{"formula": "Ag2ZnSiTe4", "sg": "I-4", "case": "(110) slab", "xc": "r²SCAN+rVV10", "specific surface energy [J m-2]": 0.56}
{"formula": "Ba3O2Br", "sg": "P2_1/m", "case": "(100) slab", "xc": "r2SCAN", "work function Φ [eV]": 2.74}
{"formula": "Hf2Ta2C3", "sg": "C2/m", "xc": "the bands' velocities (r²SCAN, with PBEsol's spin-orbit correction)", "ħω_p (r2SCAN, incl. any SOC correction) [eV]": 3.81}
{"formula": "BaZnOSe", "sg": "Cmcm", "xc": "r2SCAN", "crystallographic density D_x [g/cm³]": 5.91, "energy above the convex hull of competing phases [meV atom⁻¹]": 25, "cohesion energy [eV atom⁻¹]": 4.21}
{"formula": "SrLaMgRuO6", "sg": "Pc", "xc": "HSE06", "remark": "without spin-orbit coupling", "N_v*K* for holes (HSE06)": 1.8, "m_h* in the lightest direction (HSE06) [m0]": 2.28, "minimum vertical separation between the two highest valence bands near the VBM (HSE06) [eV]": 0.11, "assured hole Fermi surface complexity factor (HSE06)": 1.7, "assured hole density-of-states effective mass (HSE06) [m0]": 4.20}
{"formula": "ilmenite CoMnO3", "xc": "r2SCAN", "theoretical lowest direct bandgap [eV]": 0.63}
{"formula": "CrB-type ScSi", "case": "spin-orbit: if heavy", "xc": "r2SCAN", "r2SCAN resistivity of a square wire of width 8 nm at 300 K, including any spin-orbit correction [uOhm cm]": 13.5}
{"formula": "SmCo2B2", "sg": "I4/mmm", "xc": "r²SCAN+rVV10", "V/N [Å³ per atom]": 12.1}